Q: What does r2SCAN+rVV10 give for the lanthanum telluride La2Te5 (Cmcm)?
A: The interlayer distance in the bulk crystal is 22.55 angstrom and the minimum interlayer atom–atom distance is 4.34 angstrom.